Computed values

| formula | space group | functional | ΔE$_{mix}$ vs. P4/nmm RbMgAs and P4/nmm RbMgBi [meV per atom] |
|---|---|---|---|
| Rb$_{2}$Mg$_{2}$BiAs | No. 74 | HSE | 16.98 |